First-principles data

Task: estimate the r2SCAN+rVV10 result for an interstitial Mn atom in indium(III) phosphide (InP).
Answer: d_NN(Mn–P) at q = +2 2.50 Å and d_NN(Mn–P) at q = +1 2.42 Å